When TiAl₂MgO₆ (R3) is calculated with DFT (r2SCAN) (remark: doubtful), the conduction-band effective mass is 4.44 m0.
When AlSrF₆ (Fm-3m) is calculated with HSEsol, the density of states N(E) averaged over approximately E_F ± 0.2 eV is 1.467 states/eV per atom.